First-principles data

The etch step (*N)2SiF2 + HCl(g) → (*N)SiClF2 + *NH (HCl breaking the Si-N back bond; once the site has reacted with 1 HF) on (10-10) face of beta-Si3N4 carrying 4.5 NH2 and 4.5 NH groups per square nanometer (1.32 nm² cell) was studied in r2SCAN+rVV10 (remark: the saddle covers only a later part of the step; charges from the smooth valence density), where its Bader effective charge of the reacting N atom at the reaction's saddle point equals -1.98 e, its Bader effective charge of the reacting Si atom at the reaction's saddle point equals 3.06 e, its Bader effective charge of the reacting Cl atom at the reaction's saddle point equals -0.72 e and its Bader effective charge of the reacting H atom at the reaction's saddle point equals 0.46 e.

Within r2SCAN+rVV10, the reaction GaCH3(g) + H* → GaH(CH3)* (insertion in a surface bond) at a surface N atom on H/AlN(000-1) (H on three top atoms in four, 1.00 nm² cell) is found to have a Bader partial charge of the reacting nitrogen atom at the transition state of -2.26 e, a Bader partial charge of the reacting hydrogen atom at the transition state of 0.00 e and a Bader partial charge of the reacting gallium atom at the transition state of 0.88 e.

The reaction SiH2Cl2(g) + NH2* → NH(SiH2Cl)* + HCl(g) (exchange with a surface group; the molecule's Si atom gives one of its own H atoms to the leaving group, and takes the surface's) at a surface Ga atom on otherwise H-terminated GaN(0001) (H on three top atoms in four, a neighbouring Ga bears H, 1.05 nm² cell) was studied in r2SCAN+rVV10 (remark: other bonds change too; the saddle covers only a later part of the step; the surface rearranged as it relaxed), where its Bader partial charge of the reacting nitrogen atom at the transition state equals -1.69 e, its Bader partial charge of the reacting silicon atom at the transition state equals 2.96 e and its Bader partial charge of the reacting chlorine atom at the transition state equals -0.63 e.